Q: What does rigid-ion Morse (force field) give for Ruddlesden-Popper Fe2O6Sr3 (+4.5% [001]/[110] shear strain) (remark: not the ground state; without LO-TO splitting)?
A: The highest zone-center phonon frequency is 644 cm⁻¹.

Q: What does HSE06 hybrid DFT give for ordered BiAl0.75Ga0.25O3 [P-1] (remark: without LO-TO splitting)?
A: The highest zone-center phonon frequency is 712 cm⁻¹.

Q: What does PET-OMat-S (machine-learned potential) give for Cs5AuO2Te [P4/mmm] (remark: without LO-TO splitting)?
A: The highest zone-center phonon frequency is 539 cm⁻¹.

Q: What does r2SCAN meta-GGA give for GeRu [P6/mmm] (in the FeGe lattice) (remark: without LO-TO splitting)?
A: The highest zone-center phonon frequency is 412 cm⁻¹.